First-principles data

When gaseous Mo(EtCp)H2 (name: (ethylcyclopentadienyl)dihydridomolybdenum) is calculated with binary-encounter-Bethe (BEB) theory on Hartree-Fock orbitals with an ωB97M-V threshold (remark: not checked against measurements; Hartree-Fock's electronic state may differ from DFT's), the total ionization cross section at an incident electron energy of 50 eV is 20.2 Å², the total ionization cross section at an incident electron energy of 70 eV is 21.3 Å², the total ionization cross section at an incident electron energy of 100 eV is 20.6 Å², the total ionization cross section at an incident electron energy of 200 eV is 16.3 Å², the total ionization cross section at an incident electron energy of 500 eV is 9.56 Å² and the total ionization cross section at an incident electron energy of 1000 eV is 5.79 Å².
When gaseous Ga(EtCp)Me (name: (ethylcyclopentadienyl)(methyl)gallium) is calculated with binary-encounter-Bethe (BEB) theory on Hartree-Fock orbitals with an ωB97M-V threshold (remark: not checked against measurements), the total ionization cross section at an incident electron energy of 50 eV is 21.2 Å², the total ionization cross section at an incident electron energy of 70 eV is 22.3 Å², the total ionization cross section at an incident electron energy of 100 eV is 21.6 Å², the total ionization cross section at an incident electron energy of 200 eV is 17.1 Å², the total ionization cross section at an incident electron energy of 500 eV is 10.2 Å² and the total ionization cross section at an incident electron energy of 1000 eV is 6.24 Å².
When gaseous GeH2(SMe2) (name: (dimethyl sulfide)dihydridogermanium) is calculated with binary-encounter-Bethe (BEB) theory on Hartree-Fock orbitals with an ωB97M-V threshold (remark: not checked against measurements), the total ionization cross section at an incident electron energy of 50 eV is 13.9 Å², the total ionization cross section at an incident electron energy of 70 eV is 14.1 Å², the total ionization cross section at an incident electron energy of 100 eV is 13.2 Å², the total ionization cross section at an incident electron energy of 200 eV is 9.93 Å², the total ionization cross section at an incident electron energy of 500 eV is 5.58 Å² and the total ionization cross section at an incident electron energy of 1000 eV is 3.33 Å².
When gaseous ZrCpCl2 (name: dichloro(cyclopentadienyl)zirconium) is calculated with binary-encounter-Bethe (BEB) theory on Hartree-Fock orbitals with an ωB97M-V threshold (remark: not checked against measurements; Hartree-Fock's electronic state may differ from DFT's), the total ionization cross section at an incident electron energy of 50 eV is 19.7 Å², the total ionization cross section at an incident electron energy of 70 eV is 20.7 Å², the total ionization cross section at an incident electron energy of 100 eV is 20.0 Å², the total ionization cross section at an incident electron energy of 200 eV is 15.7 Å², the total ionization cross section at an incident electron energy of 500 eV is 9.14 Å² and the total ionization cross section at an incident electron energy of 1000 eV is 5.52 Å².
We ran binary-encounter-Bethe (BEB) theory on Hartree-Fock orbitals with an ωB97M-V threshold on gaseous Ti(NMe2)2(OH)2 (name: bis(dimethylamido)dihydroxotitanium) (remark: not checked against measurements; Hartree-Fock's electronic state may differ from DFT's) and found that its total ionization cross section at an incident electron energy of 50 eV is 20.2 Å², its total ionization cross section at an incident electron energy of 70 eV is 21.9 Å², its total ionization cross section at an incident electron energy of 100 eV is 21.8 Å², its total ionization cross section at an incident electron energy of 200 eV is 17.9 Å², its total ionization cross section at an incident electron energy of 500 eV is 10.8 Å² and its total ionization cross section at an incident electron energy of 1000 eV is 6.58 Å².
We ran binary-encounter-Bethe (BEB) theory on Hartree-Fock orbitals with an ωB97M-V threshold on gaseous Ir(acac)(C2H4) (name: (acetylacetonato)(ethylene)iridium) (remark: not checked against measurements; Hartree-Fock's electronic state may differ from DFT's) and found that its total ionization cross section at an incident electron energy of 50 eV is 24.5 Å², its total ionization cross section at an incident electron energy of 70 eV is 26.1 Å², its total ionization cross section at an incident electron energy of 100 eV is 25.7 Å², its total ionization cross section at an incident electron energy of 200 eV is 20.8 Å², its total ionization cross section at an incident electron energy of 500 eV is 12.4 Å² and its total ionization cross section at an incident electron energy of 1000 eV is 7.57 Å².
We ran binary-encounter-Bethe (BEB) theory on Hartree-Fock orbitals with an ωB97M-V threshold on gaseous TaO(NH2)2 (name: diamidooxotantalum) (remark: not checked against measurements; Hartree-Fock's electronic state may differ from DFT's) and found that its total ionization cross section at an incident electron energy of 50 eV is 10.0 Å², its total ionization cross section at an incident electron energy of 70 eV is 10.8 Å², its total ionization cross section at an incident electron energy of 100 eV is 10.7 Å², its total ionization cross section at an incident electron energy of 200 eV is 8.76 Å², its total ionization cross section at an incident electron energy of 500 eV is 5.28 Å² and its total ionization cross section at an incident electron energy of 1000 eV is 3.24 Å².
We ran binary-encounter-Bethe (BEB) theory on Hartree-Fock orbitals with an ωB97M-V threshold on gaseous Mg(SH) (name: (sulfanyl)magnesium) (remark: not checked against measurements) and found that its total ionization cross section at an incident electron energy of 50 eV is 8.17 Å², its total ionization cross section at an incident electron energy of 70 eV is 7.80 Å², its total ionization cross section at an incident electron energy of 100 eV is 6.97 Å², its total ionization cross section at an incident electron energy of 200 eV is 4.92 Å², its total ionization cross section at an incident electron energy of 500 eV is 2.64 Å² and its total ionization cross section at an incident electron energy of 1000 eV is 1.54 Å².
When gaseous MoCp(OMe) (name: (cyclopentadienyl)(methoxo)molybdenum) is calculated with binary-encounter-Bethe (BEB) theory on Hartree-Fock orbitals with an ωB97M-V threshold (remark: not checked against measurements; Hartree-Fock's electronic state may differ from DFT's), the total ionization cross section at an incident electron energy of 50 eV is 19.7 Å², the total ionization cross section at an incident electron energy of 70 eV is 20.8 Å², the total ionization cross section at an incident electron energy of 100 eV is 20.3 Å², the total ionization cross section at an incident electron energy of 200 eV is 16.2 Å², the total ionization cross section at an incident electron energy of 500 eV is 9.60 Å² and the total ionization cross section at an incident electron energy of 1000 eV is 5.84 Å².
We ran binary-encounter-Bethe (BEB) theory on Hartree-Fock orbitals with an ωB97M-V threshold on gaseous Sn(SiH3)3 (name: tris(silyl)tin) (remark: not checked against measurements) and found that its total ionization cross section at an incident electron energy of 50 eV is 17.8 Å², its total ionization cross section at an incident electron energy of 70 eV is 17.5 Å², its total ionization cross section at an incident electron energy of 100 eV is 16.0 Å², its total ionization cross section at an incident electron energy of 200 eV is 11.5 Å², its total ionization cross section at an incident electron energy of 500 eV is 6.28 Å² and its total ionization cross section at an incident electron energy of 1000 eV is 3.69 Å².
We ran binary-encounter-Bethe (BEB) theory on Hartree-Fock orbitals with an ωB97M-V threshold on gaseous Hf(NMe2)3(NEtMe) (name: tris(dimethylamido)(ethylmethylamido)hafnium) (remark: not checked against measurements; Hartree-Fock's electronic state may differ from DFT's) and found that its total ionization cross section at an incident electron energy of 50 eV is 35.9 Å², its total ionization cross section at an incident electron energy of 70 eV is 38.2 Å², its total ionization cross section at an incident electron energy of 100 eV is 37.4 Å², its total ionization cross section at an incident electron energy of 200 eV is 29.8 Å², its total ionization cross section at an incident electron energy of 500 eV is 17.5 Å² and its total ionization cross section at an incident electron energy of 1000 eV is 10.6 Å².
When gaseous CoCp(OH2) (name: aqua(cyclopentadienyl)cobalt) is calculated with binary-encounter-Bethe (BEB) theory on Hartree-Fock orbitals with an ωB97M-V threshold (remark: not checked against measurements; Hartree-Fock's electronic state may differ from DFT's), the total ionization cross section at an incident electron energy of 50 eV is 16.0 Å², the total ionization cross section at an incident electron energy of 70 eV is 17.2 Å², the total ionization cross section at an incident electron energy of 100 eV is 17.2 Å², the total ionization cross section at an incident electron energy of 200 eV is 14.4 Å², the total ionization cross section at an incident electron energy of 500 eV is 8.95 Å² and the total ionization cross section at an incident electron energy of 1000 eV is 5.58 Å².
When gaseous TiCl(NH2) (name: amidochlorotitanium) is calculated with binary-encounter-Bethe (BEB) theory on Hartree-Fock orbitals with an ωB97M-V threshold (remark: not checked against measurements; Hartree-Fock's electronic state may differ from DFT's), the total ionization cross section at an incident electron energy of 50 eV is 9.19 Å², the total ionization cross section at an incident electron energy of 70 eV is 9.65 Å², the total ionization cross section at an incident electron energy of 100 eV is 9.38 Å², the total ionization cross section at an incident electron energy of 200 eV is 7.49 Å², the total ionization cross section at an incident electron energy of 500 eV is 4.43 Å² and the total ionization cross section at an incident electron energy of 1000 eV is 2.70 Å².
When gaseous Ru(MeCp)2 (name: bis(methylcyclopentadienyl)ruthenium) is calculated with binary-encounter-Bethe (BEB) theory on Hartree-Fock orbitals with an ωB97M-V threshold (remark: not checked against measurements; Hartree-Fock's electronic state may differ from DFT's), the total ionization cross section at an incident electron energy of 50 eV is 30.9 Å², the total ionization cross section at an incident electron energy of 70 eV is 32.6 Å², the total ionization cross section at an incident electron energy of 100 eV is 31.8 Å², the total ionization cross section at an incident electron energy of 200 eV is 25.3 Å², the total ionization cross section at an incident electron energy of 500 eV is 14.9 Å² and the total ionization cross section at an incident electron energy of 1000 eV is 9.02 Å².
When gaseous Rh(iPr-amd)(CO)2 (name: dicarbonyl(N,N'-diisopropylacetamidinato)rhodium) is calculated with binary-encounter-Bethe (BEB) theory on Hartree-Fock orbitals with an ωB97M-V threshold (remark: not checked against measurements; Hartree-Fock's electronic state may differ from DFT's), the total ionization cross section at an incident electron energy of 50 eV is 31.0 Å², the total ionization cross section at an incident electron energy of 70 eV is 33.6 Å², the total ionization cross section at an incident electron energy of 100 eV is 33.5 Å², the total ionization cross section at an incident electron energy of 200 eV is 27.5 Å², the total ionization cross section at an incident electron energy of 500 eV is 16.5 Å² and the total ionization cross section at an incident electron energy of 1000 eV is 10.1 Å².
When gaseous WCp2H (name: bis(cyclopentadienyl)hydridotungsten) is calculated with binary-encounter-Bethe (BEB) theory on Hartree-Fock orbitals with an ωB97M-V threshold (remark: not checked against measurements; Hartree-Fock's electronic state may differ from DFT's), the total ionization cross section at an incident electron energy of 50 eV is 27.0 Å², the total ionization cross section at an incident electron energy of 70 eV is 28.1 Å², the total ionization cross section at an incident electron energy of 100 eV is 27.1 Å², the total ionization cross section at an incident electron energy of 200 eV is 21.3 Å², the total ionization cross section at an incident electron energy of 500 eV is 12.4 Å² and the total ionization cross section at an incident electron energy of 1000 eV is 7.49 Å².